DFT results

r2SCAN predicts that an O vacancy with added H and OH near the interface of GeO2 on Ge(001) (0.4 Å into the amorphous GeO2 from interface 1) (remark: one site in one model; a lower structure may be missing; not checked against measurements) has a binding energy (positive if bound) relative to a free H atom and a free OH radical (charge +2 before and after) of 6.53 eV, a binding energy (positive if bound) relative to a free H atom and a free OH radical (charge +1 before and after) of 5.57 eV, a binding energy (positive if bound) relative to a free H atom and a free OH radical (charge 0 before and after) of 6.24 eV, a binding energy (positive if bound) relative to a free H atom and a free OH radical (Fermi level at the VBM of Ge) of 6.24 eV, a binding energy (positive if bound) relative to a free H atom and a free OH radical (Fermi level at mid-gap of Ge) of 6.24 eV and a binding energy (positive if bound) relative to a free H atom and a free OH radical (Fermi level at the CBM of Ge) of 6.24 eV.